the gas-phase dissociative electron attachment e⁻ + ReOCl3 → ReOCl2 + Cl⁻ by B2GP-PLYP-D3(BJ)//ωB97X-D3(BJ) (remark: not checked against measurements) -> thermochemical onset at 0 K -0.40 eV
the gas-phase dissociative ionization e⁻ + InCl3(NCMe) → InCl2(NCMe)⁺ + Cl + 2 e⁻, NCMe: acetonitrile by PBE0-D3(BJ)//ωB97X-D3(BJ) (remark: not checked against measurements) -> thermochemical onset at 0 K 10.56 eV